Simulation summary

Compound & System & Method & Remark & log10(k′/s⁻¹), with k′ the pseudo-first-order rate constant at 100 Pa co-reactant and 200 °C & log10(k′/s⁻¹), with k′ the pseudo-first-order rate constant at 100 Pa co-reactant and 300 °C & log10(k′/s⁻¹), with k′ the pseudo-first-order rate constant at 100 Pa co-reactant and 400 °C \\
\hline
gas-phase reaction MoH6 + NH3 → MoH5(NH2) + H2 & - & transition-state theory on CCSD(T)//PBE0-D3(BJ) & not checked against measurements; the reactants first form a complex; the barrier from the reactants' complex may be much higher & 6.0 & 5.6 & 5.3 \\
gas-phase reaction RuF5 + H2 → RuHF4 + HF & - & transition-state theory on CCSD(T)//PBE0-D3(BJ) & not checked against measurements; oxidative addition wasn't searched & -1.1 & -0.2 & 0.4 \\
gas-phase reaction CoCp(C2H4)2 + H2 → CoH(C2H4)2 + CpH & - & transition-state theory on r2SCAN-D4//PBE0-D3(BJ) & not checked against measurements; the products need a change of spin; oxidative addition wasn't searched & -16.4 & -12.7 & -10.1 \\
gas-phase reaction V(OiPr)4 + NH3 → V(NH2)(OiPr)3 + iPrOH & - & transition-state theory on ωB97M-V//PBE0-D3(BJ) & not checked against measurements; the barrier from the reactants' complex may be much higher & -5.9 & -4.6 & -3.6 \\
gas-phase reaction Ir(EtCp)(CO)2 + NH3 → Ir(NH2)(CO)2 + EtCpH & - & transition-state theory on ωB97M(2)//PBE0-D3(BJ) & not checked against measurements; the saddle lies below the separated products; the barrier from the reactants' complex may be much higher & -12.5 & -10.0 & -8.2 \\
gas-phase reaction Rh(allyl)(chd) + H2 → RhH(chd) + propene & chd: 1,3-cyclohexadiene & transition-state theory on ωB97M-V//PBE0-D3(BJ) & not checked against measurements; a lower saddle may have been missed; oxidative addition wasn't searched & -15.7 & -12.3 & -9.8 \\
the gas-phase reaction TeCl2 + H2O → TeCl(OH) + HCl & - & transition-state theory on PBE0-D3(BJ) & not checked against measurements; the saddle lies below the separated products; the barrier from the reactants' complex may be much higher & -2.5 & -1.6 & -1.0 \\
gas-phase reaction La(dmap)3 + H2O → La(OH)(dmap)2 + Hdmap & dmap: 1-dimethylamino-2-propoxo & transition-state theory on ωB97M(2)//PBE0-D3(BJ) & not checked against measurements; the saddle lies below the separated products; the reactants first form a complex; the barrier from the reactants' complex may be much higher & 4.2 & 5.2 & 5.9 \\